At the r²SCAN level, monoclinic ScAgSeS [Cm] shows a field gradient Vzz (Ag) of 4.89 ×10²¹ V/m², a field gradient's asymmetry (Ag) of 0.23, a field gradient Vzz (Sc) of -0.199 ×10²¹ V/m², a field gradient's asymmetry (Sc) of 0.96, a quadrupole coupling size (Sc) of 1.06 MHz and a highest NQR line (Sc) of 0.204 MHz.
According to r²SCAN, Rb3Li2PdF9 [P-3m1] has a field gradient Vzz (Li) of 0.28 ×10²¹ V/m², a field gradient's asymmetry (Li) of 0.00, a quadrupole coupling size (Li) of 0.267 MHz and a highest NQR line (Li) of 0.133 MHz.
At the r2SCAN+rVV10 level, triclinic C22H16N2O14 [P-1] shows a field gradient Vzz (N) of 4.06 ×10²¹ V/m², a field gradient's asymmetry (N) of 0.22, a quadrupole coupling size (N) of 2.01 MHz and a highest NQR line (N) of 1.61 MHz.
At the r2SCAN+rVV10 level, CsK3Tl2Br6 [C2/m] shows a field gradient Vzz (Cs) of 2.83 ×10²¹ V/m², a field gradient's asymmetry (Cs) of 0.94, a quadrupole coupling size (Cs) of 0.234 MHz, a highest NQR line (Cs) of 0.045 MHz, a field gradient Vzz (Tl) of -1.73 ×10²¹ V/m² and a field gradient's asymmetry (Tl) of 0.22.
At the r²SCAN level, orthorhombic Zn6Ag2Mg [Immm] shows a field gradient Vzz (Mg) of 0.54 ×10²¹ V/m², a field gradient's asymmetry (Mg) of 0.10, a quadrupole coupling size (Mg) of 2.62 MHz and a highest NQR line (Mg) of 0.784 MHz.
According to r²SCAN, orthorhombic Au5V [Cmmm] has a field gradient Vzz (V) of 0.64 ×10²¹ V/m², a field gradient's asymmetry (V) of 0.24, a quadrupole coupling size (V) of 0.806 MHz and a highest NQR line (V) of 0.172 MHz.
At the r2SCAN+U+rVV10 level, monoclinic VHg3Se2F6 [C2/m] shows a field gradient Vzz (V) of 10.6 ×10²¹ V/m², a field gradient's asymmetry (V) of 0.13, a quadrupole coupling size (V) of 13.3 MHz, a highest NQR line (V) of 2.85 MHz, a field gradient Vzz (Se) of -3.45 ×10²¹ V/m² and a field gradient's asymmetry (Se) of 0.15.
At the r2SCAN+rVV10 level, C10H14Cl2MnN2O2 [P-1] shows a field gradient Vzz (Cl) of 5.12 ×10²¹ V/m², a field gradient's asymmetry (Cl) of 0.74, a quadrupole coupling size (Cl) of 10.1 MHz and a highest NQR line (Cl) of 5.50 MHz.
At the r²SCAN level, Cr2GeC MAX phase [P63/mmc] shows a field gradient Vzz (Cr) of 0.26 ×10²¹ V/m², a field gradient's asymmetry (Cr) of 0.00, a quadrupole coupling size (Cr) of 0.928 MHz, a highest NQR line (Cr) of 0.464 MHz, a field gradient Vzz (Ge) of -19.3 ×10²¹ V/m² and a field gradient's asymmetry (Ge) of 0.00.
According to r²SCAN, FePd8Ag2 [C2/m] has a field gradient Vzz (Fe) of 1.07 ×10²¹ V/m², a field gradient's asymmetry (Fe) of 0.87, a field gradient Vzz (Ag) of -0.99 ×10²¹ V/m² and a field gradient's asymmetry (Ag) of 0.35.
According to r²SCAN, orthorhombic SnMgRb2 [Cmcm] has a field gradient Vzz (Rb) of -2.43 ×10²¹ V/m², a field gradient's asymmetry (Rb) of 0.35, a quadrupole coupling size (Rb) of 7.83 MHz, a highest NQR line (Rb) of 3.99 MHz, a field gradient Vzz (Mg) of -4.03 ×10²¹ V/m² and a field gradient's asymmetry (Mg) of 0.10.
According to r²SCAN, cubic ScY3O6 [Ia-3] has a field gradient Vzz (O) of 2.33 ×10²¹ V/m², a field gradient's asymmetry (O) of 0.30, a quadrupole coupling size (O) of 1.44 MHz and a highest NQR line (O) of 0.426 MHz.
According to r²SCAN, triclinic EuCaP2O7 [P-1] has a field gradient Vzz (Ca) of -1.77 ×10²¹ V/m², a field gradient's asymmetry (Ca) of 0.66, a quadrupole coupling size (Ca) of 1.75 MHz, a highest NQR line (Ca) of 0.358 MHz, a field gradient Vzz (Eu) of -10.3 ×10²¹ V/m² and a field gradient's asymmetry (Eu) of 0.83.
According to r2SCAN+rVV10, trigonal Ta3SeI4Br3 [P3m1] has a field gradient Vzz (Ta) of -19.8 ×10²¹ V/m², a field gradient's asymmetry (Ta) of 0.08, a quadrupole coupling size (Ta) of 1517 MHz, a highest NQR line (Ta) of 325 MHz, a field gradient Vzz (Se) of -1.25 ×10²¹ V/m² and a field gradient's asymmetry (Se) of 0.00.
According to r²SCAN, Mg2Au3 [Fdd2] has a field gradient Vzz (Mg) of -0.56 ×10²¹ V/m², a field gradient's asymmetry (Mg) of 0.56, a quadrupole coupling size (Mg) of 2.70 MHz and a highest NQR line (Mg) of 0.768 MHz.
According to r²SCAN, monoclinic AgPtY2 [P21/m] has a field gradient Vzz (Ag) of -6.60 ×10²¹ V/m² and a field gradient's asymmetry (Ag) of 0.91.
According to r²SCAN, monoclinic IrRuLa4 [C2/c] has a field gradient Vzz (Ru) of 5.45 ×10²¹ V/m², a field gradient's asymmetry (Ru) of 0.01, a quadrupole coupling size (Ru) of 60.6 MHz and a highest NQR line (Ru) of 18.2 MHz.
At the r2SCAN+rVV10 level, CsKInCl3 [C2/m] shows a field gradient Vzz (Cs) of 8.85 ×10²¹ V/m², a field gradient's asymmetry (Cs) of 0.85, a quadrupole coupling size (Cs) of 0.734 MHz, a highest NQR line (Cs) of 0.145 MHz, a field gradient Vzz (K) of 1.14 ×10²¹ V/m² and a field gradient's asymmetry (K) of 0.57.
At the r²SCAN level, monoclinic AlZn3Y2 [Cm] shows a field gradient Vzz (Al) of 1.44 ×10²¹ V/m², a field gradient's asymmetry (Al) of 0.44, a quadrupole coupling size (Al) of 5.10 MHz and a highest NQR line (Al) of 1.48 MHz.
At the r²SCAN level, orthorhombic Ti2Zr [Cmcm] shows a field gradient Vzz (Zr) of 6.21 ×10²¹ V/m², a field gradient's asymmetry (Zr) of 0.50, a quadrupole coupling size (Zr) of 26.4 MHz and a highest NQR line (Zr) of 7.60 MHz.
According to r2SCAN+U, tetragonal BaFe2CmO5 [P4/mmm] has a field gradient Vzz (Ba) of 7.79 ×10²¹ V/m², a field gradient's asymmetry (Ba) of 0.05, a quadrupole coupling size (Ba) of 44.4 MHz, a highest NQR line (Ba) of 22.2 MHz, a field gradient Vzz (Fe) of -1.27 ×10²¹ V/m² and a field gradient's asymmetry (Fe) of 0.84.
According to r²SCAN, Rb3GaPb4 [Pmmn] has a field gradient Vzz (Ga) of -3.11 ×10²¹ V/m², a field gradient's asymmetry (Ga) of 0.05, a quadrupole coupling size (Ga) of 12.9 MHz and a highest NQR line (Ga) of 6.43 MHz.
According to r²SCAN, PmBiO4 [C2/c] has a field gradient Vzz (Bi) of -18.2 ×10²¹ V/m², a field gradient's asymmetry (Bi) of 0.12, a quadrupole coupling size (Bi) of 186 MHz and a highest NQR line (Bi) of 30.9 MHz.
At the r2SCAN+rVV10 level, triclinic C5H8ClN5O6 [P-1] shows a field gradient Vzz (Cl) of -0.86 ×10²¹ V/m², a field gradient's asymmetry (Cl) of 0.59, a quadrupole coupling size (Cl) of 1.70 MHz and a highest NQR line (Cl) of 0.897 MHz.